Calculated properties

Task: estimate the r2SCAN+rVV10 result for the reaction O-H* + ZnEt2 → O-ZnEt* + C2H6 (first ligand exchange) on 4H-SiC(0001) fully OH-covered, one OH per top Si atom (simulation cell of area 0.98 nm²) (remark: on the hexagonally stacked one of this polytype's two terraces).
Answer: highest occupied level of the slab (before the step, relative to vacuum) -5.80 eV, lowest unoccupied level of the slab (before the step, relative to vacuum) -3.02 eV and change in the cell's outward dipole (at the transition state, from the surface before the step) -0.08 e Å

Task: estimate the r2SCAN+rVV10 result for the etch step (*Ge)2(*SiH)Ge• + F2(g) → (*Ge)2(*SiH)GeF + F(g) (the dangling bond taking F from F2) on (2×1) Si0.5Ge0.5(100) with one hydrogen atom chemisorbed on each atom of the surface dimers (in-plane cell area of 1.22 nm²) (remark: its k-points omit Γ, so the gap may be too wide; one random arrangement of the alloy).
Answer: highest occupied level of the slab (before the step, relative to vacuum) -4.99 eV and lowest unoccupied level of the slab (before the step, relative to vacuum) -4.10 eV

Task: estimate the r2SCAN+rVV10 result for the etch step (*O)3Si(OCH3) + HF(g) + H2O(g) → (*O)3SiF + CH3OH(g) + H2O(g) (HF replacing OCH3, with H2O as the proton's relay) on (101) face of α-cristobalite SiO2 carrying 4.9 OCH3 per nm² (in-plane cell area of 1.63 nm²).
Answer: highest occupied level of the slab (before the step, relative to vacuum) -6.72 eV, lowest unoccupied level of the slab (before the step, relative to vacuum) -0.48 eV, highest occupied level of the slab (after the step, with any gaseous product gone, relative to vacuum) -6.76 eV and lowest unoccupied level of the slab (after the step, with any gaseous product gone, relative to vacuum) -0.56 eV

Q: What does r2SCAN+rVV10 give for the etch step (*Ge)2(*GeH)Ge• + FNO(g) → (*Ge)2(*GeH)GeF + NO(g) (the dangling bond taking F from FNO) on H-terminated Ge(100)-(2×1) (one H per dimer atom) (in-plane cell area of 1.28 nm²) (remark: its k-points omit Γ, so the gap may be too wide)?
A: The highest occupied level of the slab (before the step, relative to vacuum) is -4.94 eV, the lowest unoccupied level of the slab (before the step, relative to vacuum) is -4.20 eV, the highest occupied level of the slab (after the step, with any gaseous product gone, relative to vacuum) is -5.22 eV and the lowest unoccupied level of the slab (after the step, with any gaseous product gone, relative to vacuum) is -3.83 eV.

Task: estimate the r2SCAN+rVV10 result for the etch step Cl2(g) → Cl (held as an anion, near the surface but with no covalent bond to it) + Cl (on 1 Se) (Cl2 breaking its Cl-Cl bond) on monolayer WSe2 (in-plane cell area of 1.51 nm²) (remark: its k-points omit Γ, so the gap may be too wide).
Answer: highest occupied level of the slab (before the step, relative to vacuum) -5.40 eV and lowest unoccupied level of the slab (before the step, relative to vacuum) -3.58 eV

Task: estimate the r2SCAN+rVV10 result for the etch step (*N)2Si(OH)2 + H2O(g) + H2O(g) → (*N)Si(OH)3 + *NH + H2O(g) (H2O breaking the Si-N back bond, with a second H2O as the proton's relay; once the site has reacted with 1 H2O; the site also has a dative bond to *NH2) on β-Si3N4(0001) (OH: 6.0 nm⁻², NH: 6.0 nm⁻²) (in-plane cell area of 1.50 nm²) (remark: one edge is a state of the slab's back; the surface is metastable, as it has a lower form).
Answer: highest occupied level of the slab (before the step, relative to vacuum) -6.43 eV and lowest unoccupied level of the slab (before the step, relative to vacuum) -1.81 eV

Task: estimate the r2SCAN+rVV10 result for the etch step *YF2 + HF(g) → *YF2-F + H (on 1 O) (HF splitting its H-F bond) on surface-fluorinated bixbyite-type Y2O3(111) with 3.1 F atoms/nm² in bridging positions (in-plane cell area of 1.94 nm²).
Answer: highest occupied level of the slab (before the step, relative to vacuum) -6.08 eV and lowest unoccupied level of the slab (before the step, relative to vacuum) -1.84 eV

Q: What does r2SCAN+rVV10 give for the reaction CH3* + H* → CH4(g) (recombinative desorption) at two bonded surface atoms (Ga-CH3 and P-H) on GaP(110) slab, otherwise clean (simulation cell of area 1.25 nm²) (remark: its k-points omit Γ, so the gap may be too wide)?
A: The highest occupied level of the slab (before the step, relative to vacuum) is -5.62 eV, the lowest unoccupied level of the slab (before the step, relative to vacuum) is -3.71 eV and the highest occupied level of the slab (after the step, with any gaseous product gone, relative to vacuum) is -5.79 eV.

Task: estimate the r2SCAN+rVV10 result for the reaction O-H* + O-SiH(NMe2)2* → (O)2SiH(NMe2)* + HNMe2 (later ligand exchange; following O-H* + SiH(NMe2)3 → O-SiH(NMe2)2* + HNMe2; the grafted Si is bonded to one O of the surface) on OH/H-terminated Si(100)-(2×1) (one of each per dimer, all OH on the same side of the dimer row) (simulation cell of area 1.18 nm²) (remark: its k-points omit Γ, so the gap may be too wide).
Answer: highest occupied level of the slab (before the step, relative to vacuum) -4.54 eV and lowest unoccupied level of the slab (before the step, relative to vacuum) -3.00 eV

Task: estimate the r2SCAN+rVV10 result for the reaction OH* → O* + H* (decomposition of an adsorbed fragment; the group's H moves to a surface N atom that is three or more bonds from its site, and its O atom bonds to a surface Al atom that is two bonds from its site) at two bonded surface atoms (Al-OH and N-H) on AlN(10-10) slab, otherwise clean (simulation cell of area 1.23 nm²) (remark: its k-points omit Γ, so the gap may be too wide).
Answer: highest occupied level of the slab (before the step, relative to vacuum) -6.06 eV and lowest unoccupied level of the slab (before the step, relative to vacuum) -2.61 eV

Q: What does r2SCAN+rVV10 give for the reaction O-TaCl4* + H2O → O-TaCl3(OH)* + HCl (co-reactant's ligand exchange; following O-H* + TaCl5 → O-TaCl4* + HCl; the grafted Ta is bonded to two O of the surface) on hydroxylated monoclinic HfO2(001), with 7.6 bridging OH per nm² (simulation cell of area 1.06 nm²)?
A: The highest occupied level of the slab (before the step, relative to vacuum) is -7.82 eV and the lowest unoccupied level of the slab (before the step, relative to vacuum) is -4.25 eV.

Task: estimate the r2SCAN+rVV10 result for the reaction O-AlMe(OiPr)* + N2O → O-Al(OMe)(OiPr)* + N2 (oxidant's insertion; following O-H* + AlMe2(OiPr) → O-AlMe(OiPr)* + CH4; the grafted Al is bonded to one O and one OH of the surface) on α-Al2O3(0001) bearing 15.3 bridging OH per nm² (hydroxylated) (simulation cell of area 1.37 nm²).
Answer: highest occupied level of the slab (before the step, relative to vacuum) -5.76 eV, lowest unoccupied level of the slab (before the step, relative to vacuum) -0.89 eV and change in the cell's outward dipole (at the transition state, from the surface before the step) -0.03 e Å

Q: What does r2SCAN+rVV10 give for the etch step (*N)(*O)2Si(NH2) + HF(g) + H2O(g) → (*O)2SiF(NH2) + *NH + H2O(g) (HF breaking the Si-N back bond, with H2O as the proton's relay) on amorphous Si2N2O with 1.7 NH2, 3.4 OH and 3.4 NH per nm² (at the Si that starts bonded to O at 1.63, O at 1.64, N at 1.71 and N at 1.72 Å, whose 1.72 Å bond breaks, 1.18 nm² cell) (remark: its edge-sharing tetrahedra may be unusually reactive; one patch of a glass that a learned potential made; one site of one small amorphous model; the surface is metastable, as it has a lower form)?
A: The highest occupied level of the slab (after the step, with any gaseous product gone, relative to vacuum) is -5.55 eV, the lowest unoccupied level of the slab (after the step, with any gaseous product gone, relative to vacuum) is -1.13 eV and the change in the cell's outward dipole (after the step, with any gaseous product gone, from the surface before the step) is 0.03 e Å.

Q: What does r2SCAN+rVV10 give for the reaction Sb2(g) → Sb2* (adsorption of a growth species) on H-covered InP(001)-2×2 (one H on each dimer, 1.39 nm² cell) (remark: its k-points omit Γ, so the gap may be too wide)?
A: The highest occupied level of the slab (before adsorption, relative to vacuum) is -5.05 eV, the lowest unoccupied level of the slab (before adsorption, relative to vacuum) is -3.59 eV, the highest occupied level of the slab (with the molecule adsorbed, relative to vacuum) is -4.95 eV and the lowest unoccupied level of the slab (with the molecule adsorbed, relative to vacuum) is -4.02 eV.

Task: estimate the r2SCAN+rVV10 result for the etch step *ZrF + HF(g) → *ZrF-F + H (on 1 O), where F is shared with Zr (HF splitting its H-F bond; once the site has reacted with 1 HF) on bare (001)-oriented monoclinic ZrO2 surface (in-plane cell area of 1.07 nm²) (remark: the surface is metastable, as it has a lower form).
Answer: highest occupied level of the slab (before the step, relative to vacuum) -7.58 eV, lowest unoccupied level of the slab (before the step, relative to vacuum) -3.63 eV and change in the cell's outward dipole (with the products adsorbed, from the surface before the step) 0.00 e Å

Q: What does r2SCAN+rVV10 give for the etch step (*C)2(*CH)CH + H2O(g) → (*C)2(*CH)C(OH) + H2(g) (H2O replacing H) on diamond(100)-(2×1), with one H on each dimer atom (in-plane cell area of 1.01 nm²) (remark: its k-points omit Γ, so the gap may be too wide)?
A: The highest occupied level of the slab (before the step, relative to vacuum) is -4.66 eV, the lowest unoccupied level of the slab (before the step, relative to vacuum) is -0.30 eV and the highest occupied level of the slab (after the step, with any gaseous product gone, relative to vacuum) is -4.72 eV.